DFT results

* low-density amorphous InGaZnO4 (5.53 g/cm³), O atom (bonded to 2 In, 1 Ga and 1 Zn at 1.84 to 2.25 Å), pristine, quenched model 2: HSE06 on r2SCAN geometries (remark: such values missed their lab check; a learned potential made the glass) C_Q(¹⁷O) -2.01 MHz